Crystal & Symmetry & System & Theory & Remark & Result \\
\hline
Mg2Pd9Au intermetallic & P4/mmm & Ni_{Au} center, on 1 of 4 sublattice sites & PBEsol & doubtful & total spin magnetic moment of the cell 0.582 μ_B \\
Ga5InP4As2 & Cm & neutral V_{Ga} center (site 3 of 5), calculated in a cell of 36 atoms & GAM & - & total spin magnetic moment of the cell 1.068 μ_B; largest local magnetic moment (spin contribution) 0.191 μ_B \\
SrBeF4 & P21/c & Ga substituting for Be, 1 in 8 & r2SCAN-L & - & total spin magnetic moment of the cell 1 μ_B; largest local magnetic moment (spin contribution) 0.396 μ_B \\
MnN4H8Cl2 & C2/m & neutral Cl vacancy, 45-atom cell & LDA & - & total spin magnetic moment of the cell 14 μ_B; largest local magnetic moment (spin contribution) 4.274 μ_B \\
TlGeSbBr6 & P312 & neutral V_{Br} center, calculated in a cell of 27 atoms & PBEsol+SOC & - & total spin magnetic moment of the cell 0.990 μ_B; largest local magnetic moment (spin contribution) 0.284 μ_B; magnitude of the largest atomic orbital magnetic moment 0.024 μ_B \\
AcCN2F & P21/m & neutral C_{i} center, calculated in a cell of 40 atoms & r2SCAN+rVV10 & - & total spin magnetic moment of the cell 2 μ_B; largest local magnetic moment (spin contribution) 0.290 μ_B \\
rhombohedral FeBiO3 & R3c & Sc_{Fe} center, on 1 of 8 sublattice sites & r2SCAN & - & total spin magnetic moment of the cell 5 μ_B; largest local magnetic moment (spin contribution) 3.916 μ_B \\
scheelite-type MoCaO4 & - & Hf_{Ca} center, on 1 of 4 sublattice sites & PBEsol & doubtful: the moment doesn't fit the electron count, so bands are partly filled on this k-mesh & total spin magnetic moment of the cell 1.709 μ_B; largest local magnetic moment (spin contribution) 0.445 μ_B \\
Al7GaP4As4 & P1 & neutral V_{Al} center (site 6 of 7), calculated in a cell of 32 atoms & r2SCAN & doubtful: the moment doesn't fit the electron count, so bands are partly filled on this k-mesh & total spin magnetic moment of the cell 1.667 μ_B; largest local magnetic moment (spin contribution) 0.388 μ_B \\
Ga5In3P7As & Cm & Ge_{Ga} center (site 2 of 5), on 1 of 10 sublattice sites & r2SCAN & doubtful: the moment doesn't fit the electron count, so bands are partly filled on this k-mesh & total spin magnetic moment of the cell 0.556 μ_B; largest local magnetic moment (spin contribution) 0.090 μ_B \\
Lu2Ge2O7 & C2/m & neutral V_{Lu} center, calculated in a cell of 33 atoms & r2SCAN & - & total spin magnetic moment of the cell 3 μ_B; largest local magnetic moment (spin contribution) 0.528 μ_B \\
ScBiSe3 (scandium bismuth selenide) & R3m & Ti_{Sc} center, with 25% titanium & HSE06+D3(BJ) & - & total spin magnetic moment of the cell 1 μ_B; largest local magnetic moment (spin contribution) 0.872 μ_B \\
monoclinic BaThP$_{2}$O$_{8}$ & C2/c & neutral thorium-on-barium antisite defect, 48-atom host supercell & r2SCAN & - & total spin magnetic moment of the cell 2 μ_B; largest local magnetic moment (spin contribution) 0.896 μ_B \\
Zn4Cd2Mg2AsTe7 & P1 & near configuration & r2SCAN & doubtful: the moment doesn't fit the electron count, so bands are partly filled on this k-mesh & total spin magnetic moment of the cell 0.589 μ_B; largest local magnetic moment (spin contribution) 0.071 μ_B \\
Sc3VO6 & R-3 & Zr substituting for Sc, 8.33% Zr & r2SCAN & - & total spin magnetic moment of the cell 9 μ_B; largest local magnetic moment (spin contribution) 1.991 μ_B \\
V3Al & Pm-3n & Ir substituting for Al, 1 in 8 & SOGGA & doubtful & total spin magnetic moment of the cell 0.001 μ_B \\
Mg2Cd3HgS6 & Cm & As substituting for S (next to 3 Cd and 1 Mg), 1 in 18 & r2SCAN & - & total spin magnetic moment of the cell 1 μ_B; largest local magnetic moment (spin contribution) 0.337 μ_B \\
Rb2NiBr5 (rubidium nickel bromide) & I4mm & Cs_{Rb} center, on 1 of 8 sublattice sites & PBEsol & - & total spin magnetic moment of the cell 4 μ_B; largest local magnetic moment (spin contribution) 0.652 μ_B \\
ZrSrAs2O8 & C2/m & Si_{As} center, on 1 of 6 sublattice sites & PBEsol & - & total spin magnetic moment of the cell 1 μ_B; largest local magnetic moment (spin contribution) 0.385 μ_B \\
tetragonal perovskite TiPbO3 & - & P_{Ti} center, on 1 of 8 sublattice sites & PBEsol & doubtful & total spin magnetic moment of the cell 0.109 μ_B; largest local magnetic moment (spin contribution) 0.014 μ_B \\
SnTiO3 (tin titanium oxide) & P-1 & Bi_{Sn} center, on 1 of 6 sublattice sites & N12 & - & total spin magnetic moment of the cell 1 μ_B; largest local magnetic moment (spin contribution) 0.303 μ_B \\
Hf5S7Se3 & - & As substituting for S (site 6 of 7) in a sheet, 1 in 14 & r2SCAN & doubtful & total spin magnetic moment of the cell 0.333 μ_B; largest local magnetic moment (spin contribution) 0.070 μ_B \\
CdI2 (cadmium iodide) & - & S_{I} center in a sheet, on 1 of 24 sublattice sites & r2SCAN & - & total spin magnetic moment of the cell 1 μ_B \\
Al7P2AsSb4 & R3m & Si_{Sb} center (site 1 of 4), on 1 of 16 sublattice sites & PBEsol & doubtful & total spin magnetic moment of the cell 0.445 μ_B; largest local magnetic moment (spin contribution) 0.033 μ_B \\
Ca2CoPt3Si4 & P-4m2 & neutral Ca interstitial, 30-atom cell & LDA & doubtful & total spin magnetic moment of the cell 0.003 μ_B \\
Zr2I5Cl & Amm2 & Te_{I} center (site 2 of 3), with 5% tellurium & rVV10 & doubtful: the moment doesn't fit the electron count, so bands are partly filled on this k-mesh & total spin magnetic moment of the cell 0.653 μ_B; largest local magnetic moment (spin contribution) 0.091 μ_B \\
antiferrodistortive TiSrO3 & - & Ru_{Ti} center, on 1 of 8 sublattice sites & PBEsol & - & total spin magnetic moment of the cell 2 μ_B; largest local magnetic moment (spin contribution) 1.132 μ_B \\
Al2PSb & I-42d & Sn substituting for Sb, 1 in 16 & r2SCAN & - & total spin magnetic moment of the cell 1 μ_B; largest local magnetic moment (spin contribution) 0.164 μ_B \\
CsPbInCl6 & P312 & Au substituting for Pb, 1 in 6 & r2SCAN & - & total spin magnetic moment of the cell 1 μ_B; largest local magnetic moment (spin contribution) 0.457 μ_B \\
Li2CaBr4 & C2/m & Te substituting for Br (3-fold site), 1 in 20 & PBEsol & doubtful: it relaxed to a cell whose proportions differ from the given one's by over 8% & total spin magnetic moment of the cell 1 μ_B; largest local magnetic moment (spin contribution) 0.468 μ_B \\
AlGaCu2S2Se2 & C2 & Cl_{S} center, with 12.5% chlorine & r2SCAN+rVV10 & - & total spin magnetic moment of the cell 1 μ_B; largest local magnetic moment (spin contribution) 0.259 μ_B \\
ScMn6GaGe5 & P-6m2 & neutral Ge vacancy (site 1 of 4), 39-atom cell & HSE06 & doubtful & total spin magnetic moment of the cell 62.56 μ_B \\